DFT results

According to r2SCAN, half-Heusler TiIrAs has a frequency of the lowest Γ-point optical mode (negative values denote imaginary frequencies) of 201.4 cm^-1, a κl,avg (300 K) of 25.54 W/m·K and a mean κ_lat of the monoisotopic crystal at T = 300 K of 25.93 W/m·K.
At the r2SCAN level, Ba1 N2 Zr1 (P4/nmm) shows an average volume per atom of 18.3 Å3/atom.
According to r2SCAN, Sr2CdSb2 (Cmc21) has an average volume per atom of 34.1 Å3/atom.
At the PBEsol level, SrCu2P (I-4m2) shows an average volume per atom of 19.1 Å3/atom.